Simulation summary

| compound | symmetry | functional | incompressibility [GPa] |
|---|---|---|---|
| Cu2SiO4 | I4_1/amd | r2SCAN+U | 115 |